Simulation summary

BN (space group F-43m), N on B's site, charge +2, atom: B with 4 N at 1.54 to 1.63 Å, 2.6 Å from the defect
functional: r²SCAN ΔSCF
remark: such values missed their lab check, which had only other elements
B 1s binding energy shift with respect to the pristine bulk: 1.57 eV
initial-state term of ΔEB(B 1s) (defective minus perfect crystal): 1.57 eV
ΔEB(B 1s) due to final-state effects (vs. the pristine host): 0.00 eV

monoclinic HfO2, defect pair of a C substitutional on O and a Si substitutional on Hf, charge +2, on the O site with 3 Hf at 2.04 to 2.14 Å, atom: Hf with 6 O at 2.04 to 2.27 Å and 1 C at 2.41 Å, 2.2 Å from the defect
functional: HSE06 ΔSCF on r²SCAN geometries
remark: such values missed their lab check, which had only other elements; the frozen core may make Hf's shifts 10 to 20% too large
Hf 4f binding energy shift with respect to the pristine bulk: 0.06 eV

C2H4 adsorbed on Ru(0001)
functional: detailed balance with unit sticking on r²SCAN+rVV10//rev-vdW-DF2
remark: the same calculation in rev-vdW-DF2 missed its lab check on binding energies
lg(k_des/s⁻¹) at T = 200 °C: -1.4
lg(k_des/s⁻¹) at T = 300 °C: 1.7
lg(k_des/s⁻¹) at T = 400 °C: 3.9

Si (space group Fd-3m), stretched along [110], otherwise unconstrained
functional: r²SCAN
separation of the neighboring silicon atoms pulled apart most under tensile loading to 27.5% strain: 2.624 angstrom
separation of the neighboring silicon atoms pulled apart most under tensile loading to 30% strain: 2.649 angstrom
separation of the neighboring silicon atoms pulled apart most under tensile loading to 31.2% strain: 2.663 angstrom
separation of the neighboring silicon atoms pulled apart most under tensile loading to 32.5% strain: 2.649 angstrom